monoclinic BiKP₂S₇ in P2₁/c, no. 14 | r2SCAN shifted to the HSE06 gap with spin–orbit coupling | refractive index at 589 nm (at 11° from a) 2.66 | refractive index at 589 nm (along b) 2.74 | refractive index at 589 nm (at 11° from c) 2.87